Calculated properties

crystal, symmetry, functional, Tc (isotropic Migdal–Eliashberg) [K]
HfTiAl, P63/mmc, isotropic Eliashberg theory in PBEsol, 0.6
trigonal TlSnS2, P-3m1, isotropic Eliashberg theory in PBEsol, 10.6
Ca2Rh3As, R-3m, isotropic Eliashberg theory in PBEsol, 0.3
CaMg, Pm-3m, isotropic Eliashberg theory in PBEsol, 0.0
hexagonal CaAuP, P6_3/mmc, isotropic Eliashberg theory in PBEsol, 0.0
CsRhAuAs, P4/nmm, isotropic Eliashberg theory in PBEsol, 0.0
C15 CaNi2, Fd-3m, isotropic Eliashberg theory in PBEsol, 0.0
La2PdPtGe6, P4mm, isotropic Eliashberg theory in PBEsol, 0.0